DFT results

1. Mg3Y6Cu2Ni in Cmmm, no. 65, (010)-plane biaxial strain: -0.5%: r2SCAN (remark: without LO-TO splitting) highest optical phonon frequency at Γ 225 cm^-1
2. AlIn3P2AsSb in P1, +2% uniaxial strain along [010], other dimensions held: r2SCAN (remark: without LO-TO splitting) highest optical phonon frequency at Γ 392 cm^-1
3. Ag2CdSiS4 in Pmn21, no. 31, [010]–[100] shear strain: +1.2%: PET-OMAD-S (machine-learned potential) (remark: without LO-TO splitting) highest optical phonon frequency at Γ 511 cm^-1
4. SnSe (tin selenide) in P3m1, no. 156: r2SCAN+rVV10 (remark: without LO-TO splitting) highest optical phonon frequency at Γ 203 cm^-1